First-principles data

Crystal, System, Theory, Remark, Average bond length around S [Å], Distance of S from the ideal lattice position [Å], Mean bond distance between the atom to be replaced and its first neighbours in the perfect host crystal [Å]
P-site-doped GaP (F-43m) with 3.9×10²⁰ S atoms per cm³ (1.56% of that sublattice), "neutral dopants in a periodic supercell, lattice constants fixed at the undoped r2SCAN values, -43m site symmetry", r2SCAN, not checked against measurements, 2.451, 0.00, 2.361
AlP (F-43m) with S on 6.25% of the P sites (1.5×10²¹ cm⁻³), "periodic array of neutral dopants, at the undoped r2SCAN lattice, site symmetry -43m", r2SCAN, not checked against measurements, 2.440, 0.00, 2.372